DFT results

ωB97M-V/SMD//B3LYP-D4 gives the aqueous species Al(OH)2(H2O)–OAl(OH)2(H2O) (before any attack on the bond shown by the dash) a Wiberg bond index of the Al–O bond to the leaving group of 0.41, a partial charge on the central Al from IAO population analysis of 1.58 e, a net atomic charge of the leaving O from IAO population analysis of -0.90 e, an E(HOMO) of -10.886 eV and a LUMO level (possibly a diffuse orbital) of 0.419 eV.